In2La4O [I4/mmm, #139] by DFT (r2SCAN) -> bulk modulus 56 GPa
Ga3Rh4Tb2 [Cmce, #64] by DFT (r2SCAN) (remark: 4f moments left out) -> net magnetic moment 0.00 μB/atom
Ba3Lu4O9 [R3], temperature: 300 by hybrid DFT (HSE06) -> lattice thermal conductivity in its best direction at 300 K by the Boltzmann equation in HSE06 1.52 W/(m K), mean lattice thermal conductivity with one isotope of each element at 300 K by the Boltzmann equation in HSE06 1.45 W/(m K), share of the heat-carrying phonons' scattering that is by four-phonon collisions at 300 K by the Boltzmann equation in HSE06 7.9 %, free path beyond which half of the heat is carried at 300 K by the Boltzmann equation in HSE06 6.3 nm, lattice thermal conductivity along a at 300 K by the Boltzmann equation in HSE06 1.42 W/(m K), lattice thermal conductivity along b at 300 K by the Boltzmann equation in HSE06 1.42 W/(m K)
hafnon (hafnium(IV) silicate) by hybrid DFT (HSE06) -> lattice thermal conductivity in HSE06 at 300 K in the best direction 22.22 W/(m K)
V2Ga4O9 [C2/m, #12] by hybrid DFT (HSE06) -> computed band gap 3.28 eV
AgSrTeF [P4/nmm, #129] by r²SCAN+rVV10 -> volume 22.3 Å³/atom
dizirconium silicide [I4/mcm, #140], (321) surface plane by r²SCAN+rVV10 -> surface energy 2.45 J/m2
cadmium hafnate [R-3, #148] by DFT (r2SCAN) -> electronic permittivity by r2SCAN 4.29
CrPS3 [C2/m, #12] by hybrid DFT (HSE06) -> computed band gap 0.70 eV
nickel(II) metavanadate [P4_2/mnm, #136], (100) surface plane by r²SCAN+U -> ionization energy 7.77 eV
AlNiCa2O5 [Ima2, #46] by DFT (r2SCAN) -> formation energy -2.67 eV/atom
VS2I2 [P-1] by hybrid DFT (HSE06) -> computed least direct gap 2.16 eV